Computed values

| Crystal | Symmetry | Case | Functional | Remark | Result | lab value |
|---|---|---|---|---|---|---|
| AlTaW | P-6m2 | - | PBEsol | - | average volume per atom 17 Å³/atom | - |
| ScCu2GaO4 | C2/m | - | PBEsol | doubtful | hole conductivity effective mass (directional harmonic mean) 4.234 mₑ | - |
| WGeSi | I4mm | -1% biaxial strain in the (001) plane | PBEsol | - | unit cell dimension a 3.220 Å; c 8.035 Å; density 11.34 g/cm³; mean nearest-neighbour distance 2.619 Å; shortest W–neighbor distance in the first coordination shell 2.610 Å; longest W bond length in the first coordination shell 2.742 Å | - |
| BaS2Sn | P21/c | uniaxial strain ε = +1% along [010] | r2SCAN+rVV10 | - | conduction-band effective mass 0.68 mₑ | - |
| CeZr | R-3m | biaxially strained by +0.5% in the (0001) plane | RPBE | - | DOS near E_F (about ±0.2 eV) 2.293 states/eV per atom; mean Fermi velocity ⟨v_F⟩ 2.767 10⁵ m/s | - |
| CuN2Si | I-42d | under 2.5 GPa pressure | LDA | doubtful | average volume per atom 10 Å³/atom | - |
| D022 niobium trialuminide | - | biaxially strained by +1.5% in the (001) plane | MACE-MPA-0 (machine-learned potential) | - | average volume per atom 16 Å³/atom | - |
| elemental ruthenium | Fm-3m | - | PBE | - | DOS near E_F (about ±0.2 eV) 1.052 states/eV per atom; mean Fermi velocity ⟨v_F⟩ 6.948 10⁵ m/s; G_VRH 190.4 GPa; Hill-averaged Young's modulus 474.5 GPa; elastic constant C11 481.5 GPa; elastic constant C12 226.2 GPa | Ru (hcp, P63/mmc): shear modulus 173 GPa (298 K, annealed), Young's modulus 414 GPa (293 K, static) |